At the DFT-r2SCAN level, Sc2Ti5O13 (P-1, #2) shows a shear elastic modulus of 97 GPa and a Young's modulus of elasticity of 248 GPa.
According to DFT-HSE06, LiTl2CrF6 (Fm-3m, #225) has a computed smallest direct gap of 4.61 eV, a theoretical density of 6.72 g/cm^3 and an energy above the lowest-energy combination of other phases of 20 meV per atom.
At the Boltzmann equation in r2SCAN level, RbMoSbO6 (P4_1, #76) (temperature: 300) shows an average lattice thermal conductivity at 300 K (r2SCAN) of 1.44 W m⁻¹ K⁻¹, a lowest principal lattice thermal conductivity at 300 K from the phonon Boltzmann equation with r2SCAN force constants of 1.36 W m⁻¹ K⁻¹, a highest-to-lowest directional ratio of lattice thermal conductivity κ_l at 300 K obtained by solving the BTE with r2SCAN force constants of 1.18, a mode-averaged phonon linewidth normalized by frequency at 300 K with the r2SCAN meta-GGA of 3.3 % and a coherence fraction κ_C/(κ_P + κ_C) at 300 K from r2SCAN BTE calculations of 40.00 %.
At the r2SCAN+D4 level, Ti3Se4 (11-20) (P6_3/m, #176) shows a surface energy per unit area of 0.67 J m⁻².